First-principles data

[DD-RSH-CAM] cubic ordered Mg0.125Zn0.875Se [F-43m], Co incorporated on the Mg sublattice (Co_Mg), ordered alloy: r_min(Co–Se), charge state q = 0 = 2.47 angstrom, magnitude of the Co displacement from its lattice site for defect charge 0 = 0.00 angstrom
[DD-RSH-CAM] α-arsenic triselenide, Co incorporated on the As sublattice (Co_As), 4e Wyckoff site, 3 Se neighbours, mean distance 2.42 Å: r_min(Co–Se), charge state q = +2 = 2.46 angstrom, magnitude of the Co displacement from its lattice site for defect charge +2 = 0.97 angstrom, r_min(Co–Se), charge state q = 0 = 2.43 angstrom, magnitude of the Co displacement from its lattice site for defect charge 0 = 0.48 angstrom, r_min(Co–Se), charge state q = -1 = 2.45 angstrom, magnitude of the Co displacement from its lattice site for defect charge -1 = 0.48 angstrom